Mg2CaSb2 (P-3m1, trigonal); PBEsol, with HSE06's band energies; acoustic-phonon contribution to the hole resistivity, to the nearest 5% 0.00 %; hole momentum relaxation time 38 fs; c-axis hole mobility (tetragonal, trigonal or hexagonal crystal) 340 cm² V⁻¹ s⁻¹; mobility of holes along the most favourable axis, computed using full matrix elements 340 cm² V⁻¹ s⁻¹; magnitude of the Seebeck coefficient at a hole concentration of 10¹⁸ cm⁻³ in that model 330 uV/K; density of states effective mass m*d of holes from HSE06 bands 0.32 m_e
double perovskite tricalcium tungstate; DFT-HSE06; electronic dielectric constant 3.79; lowest zone-center optical phonon frequency 77 cm⁻¹; frequency of the highest optical mode at the Γ point (LO–TO splitting included) 830 cm⁻¹
Sr5Cr5O14 (R-3m); DFT-r2SCAN; formation energy per atom -2.72 eV/atom
magnesium metastannate (R3c, rhombohedral); ensemble Monte Carlo (on r2SCAN's valleys corrected by HSE06); relative decrease in electron velocity between the peak-velocity field and twice that field 28 %; peak electron drift velocity 2.39 10⁷ cm/s; E-field to attain 90% of max. electron velocity 400 kV/cm; Monte Carlo electron mobility along the field 260 cm² V⁻¹ s⁻¹; electric field at peak electron drift velocity 550 kV/cm; average electron energy at 300 kV/cm 0.111 eV